First-principles data

When the MoGaO4F(100) surface (P4/nmm, no. 129) (film 13.6 angstroms in thickness) is calculated with PBEsol, the EA is 4.98 eV.
We ran HSE06 on the AgBr3(11-20) surface (R-3m, no. 166) (film 12.5 angstroms in thickness) and found that its EA is 5.43 eV.
When the (10-10) surface of AlSiO3 (P-31m) (16.4 Å film) is calculated with r2SCAN, the EA is 1.70 eV.
When the PbBrI(100) surface (Pnma, no. 62) (film 8.7 angstroms in thickness) is calculated with HSEsol, the EA is 3.09 eV.
When the K2BC3N3(010) surface (Fdd2, no. 43) (film 13.3 angstroms in thickness) is calculated with LDA, the EA is 1.63 eV.
We ran r²SCAN+D3(BJ) on a sheet of WSSe (Pm) (1 layer) and found that its EA is 3.80 eV.
When a (11-20)-cut slab of Sr2AsI (about 9 Å thick, orientation given in the ordered crystal's axes, with antimony in place of the outermost arsenic) is calculated with LDA, the EA is 3.02 eV.
We ran HSE06 on the CaBaAsF(101) surface (P4/nmm, no. 129) (film 8.4 angstroms in thickness) (remark: doubtful: the cells may differ in a second way, such as a distortion that only some of them made, so their differences needn't come from the stated change) and found that its EA is 1.79 eV.
When the CaRbCl3(100) surface (P4/mbm, no. 127) (film 3.7 angstroms in thickness) is calculated with HSE06, the EA is 1.92 eV.
When the Zr2Sc2O7(010) surface (C2/m, no. 12) (film 8.9 angstroms in thickness) is calculated with PBEsol, the EA is 2.96 eV.
We ran HSE06 on the ZrMgN2(110) surface (I41/amd, no. 141) (film 7.9 angstroms in thickness) and found that its EA is 2.48 eV.
We ran rSCAN on a two-dimensional structure of AlGaSe2 (remark: doubtful) and found that its EA is 3.40 eV.
We ran HISS on the SnGe5(010) surface (P21/m, no. 11) (slab thickness 8.2 Å, H-passivated) (remark: doubtful: this k-mesh is coarse for a metal) and found that its EA is 3.20 eV.
We ran PBEsol on the Al3InAsSb3(010) surface (Cm, no. 8) (film 6.5 angstroms in thickness) and found that its EA is 4.91 eV.
We ran EV93 on the GaIn3N2As2(010) surface (Cm, no. 8) (film 7.7 angstroms in thickness) and found that its EA is 3.79 eV.
When a two-dimensional structure of AlGaS3 is calculated with HSE12s, the EA is 3.53 eV.
We ran WC on the (001) surface of Al2GeO5 (Cmcm) (4.7 Å film) and found that its EA is 3.38 eV.
When the Ti2GeO6(110) surface (C2/c, no. 15) (film 7.7 angstroms in thickness) is calculated with HSEsol, the EA is 3.93 eV.
When a (111)-cut slab of MnCs2Br6 (about 12 Å thick, orientation given in the ordered crystal's axes, with rubidium in place of the outermost cesium) is calculated with r2SCAN, the EA is 5.61 eV.
We ran N12-SX on the (010) surface of Cd2HgSeTe2 (Cm) (9.0 Å film) and found that its EA is 3.74 eV.
When the B2PSb(11-20) surface (R3m, no. 160) (film 10.4 angstroms in thickness) is calculated with HLE16, the EA is 5.32 eV.
When the Al4InN5(100) surface (I-4, no. 82) (film 7.1 angstroms in thickness) is calculated with PBEsol, the EA is 5.32 eV.
When a (11-20) film of SrAlSiH (about 8 Å thick, with F for the outermost H) is calculated with PBEsol, the EA is 3.30 eV.
When S substituting for Te in a sheet of ScTeI (1 in 12) is calculated with HSE06 (remark: doubtful), the EA is 4.07 eV.
We ran PBEsol on a two-dimensional structure of Zr2Hf3S4Se6 and found that its EA is 5.19 eV.
We ran r2SCAN on the Ag3BrI2(100) surface (Imm2, no. 44) (film 11.3 angstroms in thickness) and found that its EA is 4.11 eV.
When a (001) film of MgAs2 (about 8 Å thick, with Bi for the outermost As) is calculated with LDA, the EA is 3.68 eV.
We ran PBEsol on a (11-20)-cut slab of Y2CF2 (about 7 Å thick, orientation given in the ordered crystal's axes, with scandium in place of the outermost yttrium) and found that its EA is 2.26 eV.
We ran MGGAC on a two-dimensional structure of HfS2 and found that its EA is 5.17 eV.
When the Cd2MgO3(010) surface (Cc, no. 9) (film 10.4 angstroms in thickness) is calculated with HISS, the EA is 3.83 eV.
We ran TM on the (100) surface of ScZrTaO6 (P42nm) (9.6 Å film) and found that its EA is 3.97 eV.
When the AlGaInP3(010) surface (Cc, no. 9) (film 17.8 angstroms in thickness) is calculated with LDA, the EA is 4.33 eV.